Calculated properties

Task: estimate the PBE0-D3(BJ)//ωB97X-D3(BJ) result for the gas-phase oxidative addition Rh(hfac)(CO)2 + H2 → RhH2(hfac)(CO)2 (hfac: hexafluoroacetylacetonate) (remark: the same calculation in ωB97M-V missed its lab check on transition metals' reaction enthalpies).
Answer: reaction enthalpy ΔH_r (298 K) 46.2 kJ/mol

Q: What does DFT-r2SCAN give for an O atom (of a hydroxyl; neighbours Ga at 1.96 Å (which has 5 O), Zn at 2.15 Å (5 O), In at 2.63 Å (4 O); H at 0.965 Å; 0.97 Å from the defect) at interstitial H (charge -1; as a hydroxyl; nearest metals Ga at 2.5 Å, Zn at 2.7 Å, In at 3.0 Å, In at 3.2 Å and Zn at 3.6 Å) in amorphous InGaZnO4 (remark: such values missed their lab check; a learned potential made the glass; metals trap two of the electrons, and in HSE06 such forms are almost never as stable as charge +1; includes a lasting rearrangement of the glass)?
A: The ¹⁷O quadrupolar coupling constant C_Q is -7.53 MHz and the η_Q is 0.61.